Computed values

Crystal, Symmetry, Case, Method, Result
InGeAlTe3, P3m1, -, SevenNet-0 (machine-learned potential), E_f -0.25 eV/atom
Ga3AlS4Te2, Cm, -, r²SCAN, static ε_r 8.2
Ga3InAs2Sb2, Amm2, at 6 gigapascals, HSE06, theoretical E_g 0.49 eV
MgSF, C2/m, -, r²SCAN, d_avg (S site to first-shell neighbours) 2.081 Å